Simulation summary

1. Si dangling bond back-bonded to two Si and one O near the HfO₂/Si(001) interface, 0.4 Å into the Si from interface 1, the upper (001) face of Si against HfO2, total charge 0, reaction: Si• + HCl → Si-Cl + H: r²SCAN (remark: one path at one site in one model; the released atom ends up bonded, not free; the path dips below its end; the products have a lower arrangement; not checked against measurements) ΔEFS vs. DB⁰ + HCl(g) 0.10 eV